Simulation summary

clean W(110), MoCl5 adsorbed on a full inhibitor layer of benzotriazole (bound by benzotriazole → C6H5N3*; 2.0 per nm²), less one molecule per cell,, slab cell with a surface area of 1.48 nm² by r2SCAN+rVV10 -> nearest-neighbour distance from the molecule's Mo to surface W 2.66 Å, nearest-neighbour distance from the molecule's Cl to surface W 2.44 Å, height of the precursor's Mo relative to the undisturbed layer's topmost non-H atom 0.0 Å, q_Bader of the adsorbed molecule -1.79 e